Task: estimate the r2SCAN+rVV10 result for Bi2 La2 Se1 Te1 [P4mm].
Answer: interband contribution to ε<sub>2</sub> at 0.5 eV 15, interband contribution to ε<sub>2</sub> at 0.75 eV 8.8, interband contribution to ε<sub>2</sub> at 1 eV 6.1, interband contribution to ε<sub>2</sub> at 1.25 eV 4.1, interband contribution to ε<sub>2</sub> at 1.5 eV 3.3 and interband contribution to ε<sub>2</sub> at 2 eV 4.5

Task: estimate the DFT-r2SCAN result for As2 Ni1 Zr2 [P6<sub>3</sub>/mmc].
Answer: interband contribution to ε<sub>2</sub> at 0.5 eV 57, interband contribution to ε<sub>2</sub> at 0.75 eV 45, interband contribution to ε<sub>2</sub> at 1 eV 35, interband contribution to ε<sub>2</sub> at 1.25 eV 29, interband contribution to ε<sub>2</sub> at 1.5 eV 25 and interband contribution to ε<sub>2</sub> at 2 eV 22

Task: estimate the DFT-r2SCAN result for Mg5 Pt6 Ta1 [Cmmm].
Answer: interband contribution to ε<sub>2</sub> at 0.5 eV 57, interband contribution to ε<sub>2</sub> at 0.75 eV 32, interband contribution to ε<sub>2</sub> at 1 eV 27, interband contribution to ε<sub>2</sub> at 1.25 eV 27, interband contribution to ε<sub>2</sub> at 1.5 eV 24 and interband contribution to ε<sub>2</sub> at 2 eV 24

Task: estimate the DFT-r2SCAN result for Ir2 Mg1 Si1 [Fm-3m].
Answer: interband contribution to ε<sub>2</sub> at 0.5 eV 16, interband contribution to ε<sub>2</sub> at 0.75 eV 30, interband contribution to ε<sub>2</sub> at 1 eV 31, interband contribution to ε<sub>2</sub> at 1.25 eV 24, interband contribution to ε<sub>2</sub> at 1.5 eV 21 and interband contribution to ε<sub>2</sub> at 2 eV 16

Task: estimate the DFT-r2SCAN result for HfZr2Pd5 [Pbam].
Answer: interband contribution to ε<sub>2</sub> at 3 eV 13 and interband contribution to ε<sub>2</sub> at 5 eV 12

Task: estimate the DFT-r2SCAN result for Ge2 Ni3 [R-3m].
Answer: interband contribution to ε<sub>2</sub> at 3 eV 9.8 and interband contribution to ε<sub>2</sub> at 5 eV 9.9

Q: What does DFT-r2SCAN give for Cu1 Zn7 [Fm-3m]?
A: The interband contribution to ε<sub>2</sub> at 0.5 eV is 26, the interband contribution to ε<sub>2</sub> at 0.75 eV is 37, the interband contribution to ε<sub>2</sub> at 1 eV is 62, the interband contribution to ε<sub>2</sub> at 1.25 eV is 49, the interband contribution to ε<sub>2</sub> at 1.5 eV is 33 and the interband contribution to ε<sub>2</sub> at 2 eV is 13.

Task: estimate the DFT-r2SCAN result for Fe3 Mn2 [P4/mmm].
Answer: interband contribution to ε<sub>2</sub> at 3 eV 13 and interband contribution to ε<sub>2</sub> at 5 eV 6.7

Q: What does r2SCAN+rVV10 give for Ba2 La4 O2 Sb3 [I4/mmm]?
A: The interband contribution to ε<sub>2</sub> at 3 eV is 9.5 and the interband contribution to ε<sub>2</sub> at 5 eV is 7.0.

Task: estimate the DFT-r2SCAN result for Ag3 Ca1 La2 [P4/mmm].
Answer: interband contribution to ε<sub>2</sub> at 0.5 eV 54, interband contribution to ε<sub>2</sub> at 0.75 eV 41, interband contribution to ε<sub>2</sub> at 1 eV 28, interband contribution to ε<sub>2</sub> at 1.25 eV 19, interband contribution to ε<sub>2</sub> at 1.5 eV 12 and interband contribution to ε<sub>2</sub> at 2 eV 9.8

Q: What does r2SCAN+rVV10 give for La6 P2 Sb1 Te3 [C2/m]?
A: The interband contribution to ε<sub>2</sub> at 0.5 eV is 34, the interband contribution to ε<sub>2</sub> at 0.75 eV is 13, the interband contribution to ε<sub>2</sub> at 1 eV is 6.4, the interband contribution to ε<sub>2</sub> at 1.25 eV is 2.8, the interband contribution to ε<sub>2</sub> at 1.5 eV is 1.5 and the interband contribution to ε<sub>2</sub> at 2 eV is 3.3.

Q: What does r2SCAN+rVV10 give for NiBi3 [Pnma]?
A: The interband contribution to ε<sub>2</sub> at 3 eV is 20 and the interband contribution to ε<sub>2</sub> at 5 eV is 6.2.

Q: What does DFT-r2SCAN give for NaAmO2 [I41/amd]?
A: The interband contribution to ε<sub>2</sub> at 3 eV is 0.65 and the interband contribution to ε<sub>2</sub> at 5 eV is 1.5.

Task: estimate the DFT-r2SCAN result for Hf5 Zn4 Zr1 [P4/mmm].
Answer: interband contribution to ε<sub>2</sub> at 3 eV 15 and interband contribution to ε<sub>2</sub> at 5 eV 7.2

Q: What does DFT-r2SCAN give for Ag3 Al4 Ca2 Mg1 [P-4m2]?
A: The interband contribution to ε<sub>2</sub> at 0.5 eV is 72, the interband contribution to ε<sub>2</sub> at 0.75 eV is 29, the interband contribution to ε<sub>2</sub> at 1 eV is 16, the interband contribution to ε<sub>2</sub> at 1.25 eV is 14, the interband contribution to ε<sub>2</sub> at 1.5 eV is 12 and the interband contribution to ε<sub>2</sub> at 2 eV is 8.1.

Q: What does DFT-r2SCAN give for Ba1 Pt1 Ti1 [P4/nmm]?
A: The interband contribution to ε<sub>2</sub> at 0.5 eV is 20, the interband contribution to ε<sub>2</sub> at 0.75 eV is 17, the interband contribution to ε<sub>2</sub> at 1 eV is 15, the interband contribution to ε<sub>2</sub> at 1.25 eV is 21, the interband contribution to ε<sub>2</sub> at 1.5 eV is 18 and the interband contribution to ε<sub>2</sub> at 2 eV is 13.

Task: estimate the DFT-r2SCAN result for Ga3 Hf4 Zn1 [Pmm2].
Answer: interband contribution to ε<sub>2</sub> at 0.5 eV 36, interband contribution to ε<sub>2</sub> at 0.75 eV 30, interband contribution to ε<sub>2</sub> at 1 eV 26, interband contribution to ε<sub>2</sub> at 1.25 eV 21, interband contribution to ε<sub>2</sub> at 1.5 eV 18 and interband contribution to ε<sub>2</sub> at 2 eV 12

Q: What does DFT-r2SCAN give for TaVWMo [F-43m]?
A: The interband contribution to ε<sub>2</sub> at 3 eV is 22 and the interband contribution to ε<sub>2</sub> at 5 eV is 15.

Task: estimate the DFT-r2SCAN result for Co4 Ge7 Ti4 [I4/mmm].
Answer: interband contribution to ε<sub>2</sub> at 0.5 eV 74, interband contribution to ε<sub>2</sub> at 0.75 eV 51, interband contribution to ε<sub>2</sub> at 1 eV 35, interband contribution to ε<sub>2</sub> at 1.25 eV 23, interband contribution to ε<sub>2</sub> at 1.5 eV 20 and interband contribution to ε<sub>2</sub> at 2 eV 16

Task: estimate the DFT-r2SCAN result for La2Pt4AlSn3 [P-4m2].
Answer: interband contribution to ε<sub>2</sub> at 0.5 eV 70, interband contribution to ε<sub>2</sub> at 0.75 eV 43, interband contribution to ε<sub>2</sub> at 1 eV 26, interband contribution to ε<sub>2</sub> at 1.25 eV 18, interband contribution to ε<sub>2</sub> at 1.5 eV 14 and interband contribution to ε<sub>2</sub> at 2 eV 11

Q: What does DFT-r2SCAN give for Pd6AuBi [P4/mmm]?
A: The interband contribution to ε<sub>2</sub> at 3 eV is 12 and the interband contribution to ε<sub>2</sub> at 5 eV is 5.7.

Q: What does DFT-r2SCAN give for CaSn [Cmcm]?
A: The interband contribution to ε<sub>2</sub> at 0.5 eV is 3.5, the interband contribution to ε<sub>2</sub> at 0.75 eV is 4.9, the interband contribution to ε<sub>2</sub> at 1 eV is 5.6, the interband contribution to ε<sub>2</sub> at 1.25 eV is 3.9, the interband contribution to ε<sub>2</sub> at 1.5 eV is 7.5 and the interband contribution to ε<sub>2</sub> at 2 eV is 17.

Task: estimate the DFT-r2SCAN result for LaAgAuGe2 [I-4m2].
Answer: interband contribution to ε<sub>2</sub> at 0.5 eV 13, interband contribution to ε<sub>2</sub> at 0.75 eV 48, interband contribution to ε<sub>2</sub> at 1 eV 35, interband contribution to ε<sub>2</sub> at 1.25 eV 22, interband contribution to ε<sub>2</sub> at 1.5 eV 17 and interband contribution to ε<sub>2</sub> at 2 eV 15

Q: What does DFT-r2SCAN give for S1 Se1 Y1 [P2<sub>1</sub>/c]?
A: The interband contribution to ε<sub>2</sub> at 3 eV is 4.5 and the interband contribution to ε<sub>2</sub> at 5 eV is 11.

Task: estimate the DFT-r2SCAN result for Ge1 Ni2 Sc1 [Cmcm].
Answer: interband contribution to ε<sub>2</sub> at 3 eV 16 and interband contribution to ε<sub>2</sub> at 5 eV 7.5

Q: What does DFT-r2SCAN give for Pt1 Rh1 Y2 [Amm2]?
A: The interband contribution to ε<sub>2</sub> at 3 eV is 13 and the interband contribution to ε<sub>2</sub> at 5 eV is 6.8.

Task: estimate the DFT-r2SCAN result for VIr2Zn [P4/mmm].
Answer: interband contribution to ε<sub>2</sub> at 0.5 eV 30, interband contribution to ε<sub>2</sub> at 0.75 eV 31, interband contribution to ε<sub>2</sub> at 1 eV 25, interband contribution to ε<sub>2</sub> at 1.25 eV 29, interband contribution to ε<sub>2</sub> at 1.5 eV 34 and interband contribution to ε<sub>2</sub> at 2 eV 26

Task: estimate the DFT-r2SCAN result for Mg6 Sn1 Zn1 [Amm2].
Answer: interband contribution to ε<sub>2</sub> at 3 eV 5.6 and interband contribution to ε<sub>2</sub> at 5 eV 1.0

Q: What does DFT-r2SCAN give for Co1 Cu1 Pt1 [P4/nmm]?
A: The interband contribution to ε<sub>2</sub> at 3 eV is 11 and the interband contribution to ε<sub>2</sub> at 5 eV is 5.1.

Q: What does DFT-r2SCAN give for Ag2 Zn3 [C2/m]?
A: The interband contribution to ε<sub>2</sub> at 3 eV is 13 and the interband contribution to ε<sub>2</sub> at 5 eV is 2.8.

Q: What does DFT-r2SCAN give for ZnInGaSn [F-43m]?
A: The interband contribution to ε<sub>2</sub> at 3 eV is 3.6 and the interband contribution to ε<sub>2</sub> at 5 eV is 0.76.

Task: estimate the DFT-r2SCAN result for Ca3Ni7Ga2 [R-3m].
Answer: interband contribution to ε<sub>2</sub> at 3 eV 8.2 and interband contribution to ε<sub>2</sub> at 5 eV 5.2